Computed values

When TaIr₂Ge₂ (space group No. 58) is calculated with r2SCAN, the real part of the dielectric constant at a wavelength of 633 nm is 19 and the optical dielectric constant (imaginary part, 633 nm) is 17. When PtCu₆Au (space group No. 123) is calculated with r2SCAN, the ε_2 at 3 eV excluding the intraband (Drude) term is 9.2 and the ε_2 at 5 eV excluding the intraband (Drude) term is 4.9. We ran r2SCAN+rVV10 on C₁₆H₃₄Cu₂N₈O₂PtS₄ (space group No. 2) and found that its m_e* is 28.00 m_e. When YAgTeSe (space group No. 4) is calculated with r2SCAN+rVV10, the m_e* is 0.59 m_e. When Sr₂YMn₂GaO₇ (space group No. 46) is calculated with r2SCAN+U, the Ga quadrupolar coupling magnitude is 33.6 MHz and the position of the highest-frequency peak in the gallium NQR spectrum is 16.8 MHz. We ran r2SCAN on Sc₅Au (space group No. 12) and found that its formation energy per atom is -0.25 eV/atom. We ran r2SCAN+rVV10 on C₁₆H₆O₈Pb₂ (space group No. 12) and found that its K_0 is 34 GPa. When Cs2Cu2P6O18·8H2O (space group P-1) is calculated with r2SCAN, the 11 component of the elastic stiffness tensor in Voigt notation is 57.1 GPa, the 12 component of the elastic stiffness tensor in Voigt notation is 13.0 GPa, the 13 component of the elastic stiffness tensor in Voigt notation is 18.6 GPa, the 22 component of the elastic stiffness tensor in Voigt notation is 32.5 GPa, the 23 component of the elastic stiffness tensor in Voigt notation is 17.6 GPa and the 33 component of the elastic stiffness tensor in Voigt notation is 48.7 GPa. When LaPdAgGe₂ (space group No. 119) is calculated with r2SCAN, the small-sphere absorption in water over the 400–700 nm range is 19 μm²/μm³ and the small-sphere absorption in water over the 700–1350 nm range is 8.3 μm²/μm³. We ran r2SCAN on CrRh₃S₄ (space group No. 215) and found that its position of the highest-frequency peak in the sulfur NQR spectrum is 7.31 MHz. When Rb₂KTlI₄ (space group No. 10) is calculated with r2SCAN + spin-orbit coupling, the spin splitting of the valence band is 0.00 meV, the linear spin-splitting coefficient for holes is 0.00 eV Å, the magnitude of the conduction-band spin splitting is 0.00 meV and the spin-splitting coefficient α_CB is 0.00 eV Å. We ran r2SCAN+rVV10 on Na₂CeSnI₈ (space group No. 10) and found that its cell volume per atom is 40.4 Å³/atom. When Na₂Pd₆P (space group No. 225) is calculated with r2SCAN, the unscreened free-carrier plasma energy ħω_p is 3.57 eV, the −ε_1/ε_2 at 633 nm is 0.53, the solar absorptivity of the opaque material is 44 %, the T_lum (film thickness 10 nm) is 43 % and the average imaginary part of the interband relative permittivity (800–2500 nm) is 35. We ran r2SCAN shifted to the HSE06 gap on SrMg₃GeN₄ (space group No. 88) and found that its static refractive index n(0) is 2.16, its electronic contribution to the dielectric constant is 4.69, its refractive index at 589 nm is 2.25, its long-wavelength birefringence is 0.039, its optical anisotropy Δn (589 nm) is 0.050 and its constringence is 19. We ran r2SCAN+rVV10 on (NH₄)₂OsBr₆ (space group No. 139) and found that its electron effective mass for density of states calculations is 5.9 m_e, its electron effective density of states (Nc) at 300 K is 3.6e+20 cm^-3, its ΔE to next CB (same spin) is 0.00 eV, its hole effective mass m_p* is 2.0 m_e, its density of states effective mass of holes is 3.1 m_e and its VB effective density of states at 300 K is 1.4e+20 cm^-3. When SrAgIn2 (space group R3m) is calculated with r2SCAN, the unscreened free-carrier plasma energy ħω_p is 4.86 eV, the minimum unscreened ħω_p over polarizations is 3.97 eV, the position of the lowest plasmon resonance is 9.80 eV, the −ε_1/ε_2 at 633 nm is 0.41, the solar absorptivity of the opaque material is 41 % and the T_lum (film thickness 10 nm) is 36 %.